Simulation summary

Calculations on lead diiodide (PbI2) (P2_1/m, #11) with r²SCAN+rVV10 yield a formation energy from the elements of -0.7 eV/atom. In experiments on PbI2 (trigonal, P-3m1), the formation enthalpy is -175.5 kJ/mol (298 K).

With optB86b-vdW, we obtain for K2Sr2Sb4I3 (I4/mmm, #139) a formation energy from the elements of -1.0 eV/atom.

With DFT (r2SCAN), we obtain for strontium thiocyanate (Sr(SCN)2) (C2/m, #12) a formation energy from the elements of -0.5 eV/atom.

Calculations on Rh6PbGeAs3 (P-6m2, #187) with DFT (r2SCAN) yield a formation energy from the elements of -0.5 eV/atom.

Calculations on CsAgSe (P4/nmm, #129) with HSE06+D3 yield a formation energy from the elements of -0.8 eV/atom.

With DFT (r2SCAN), we obtain for Ba9V2O8(PO4)4 (P-3m1, #164) a formation energy from the elements of -3.1 eV/atom.

Calculations on YN6 (P6_3/m, #176) with DFT (r2SCAN) yield a formation energy from the elements of -0.2 eV/atom.

Calculations on Sr3WO4F4 (I-42m, #121) with DFT (r2SCAN) yield a formation energy from the elements of -3.5 eV/atom.

With DFT (r2SCAN), we obtain for ScHfOsIr (F-43m, #216) a formation energy from the elements of -0.9 eV/atom.

Calculations on Ba4Pd3Si5 (R3, #146) with DFT (r2SCAN) yield a formation energy from the elements of -0.7 eV/atom.

With DFT (r2SCAN), we obtain for IrGeAs (Pmn21) a formation energy from the elements of -0.4 eV/atom.

With DFT (r2SCAN), we obtain for CsGe3NbO9 (R32, #155) a formation energy from the elements of -2.1 eV/atom.

Calculations on La2ThO4Te (P4/mmm, #123) with DFT (r2SCAN) yield a formation energy from the elements of -3.6 eV/atom.

Calculations on In2(CN2)3 (R-3c, #167) with DFT (r2SCAN) yield a formation energy from the elements of 0.0 eV/atom.

Calculations on CaMg5B4 (P-6m2, #187) with DFT (r2SCAN) yield a formation energy from the elements of -0.1 eV/atom.

With DFT (r2SCAN), we obtain for ThPtSi (P63mc) a formation energy from the elements of -1.3 eV/atom.

Calculations on RbZn2Cl5 (P31m, #157) with DFT (r2SCAN) yield a formation energy from the elements of -1.6 eV/atom.

With DFT (r2SCAN), we obtain for K2Pb2S3 (C2/c, #15) a formation energy from the elements of -1.0 eV/atom.

Calculations on NaAu4InGa3 (C2, #5) with DFT (r2SCAN) yield a formation energy from the elements of -0.3 eV/atom.

With DFT (r2SCAN), we obtain for VWO5(OH) (P1, #1) a formation energy from the elements of -2.1 eV/atom.

Calculations on silver aluminum disulfide (AgAlS2) (R-3m, #166) with r²SCAN+rVV10 yield a formation energy from the elements of -0.9 eV/atom.

With rev-vdW-DF2, we obtain for CaCl2-type calcium dibromide (Pnnm, #58) a formation energy from the elements of -2.1 eV/atom. Measurements on it find a formation enthalpy of -682.8 kJ/mol.

Calculations on Y5Rh3 (P6_3/mcm, #193) with DFT (r2SCAN) yield a formation energy from the elements of -0.7 eV/atom.

With DFT (LDA), we obtain for ZrTi2Mo2 (I4/mmm) a formation energy from the elements of 0.0 eV/atom.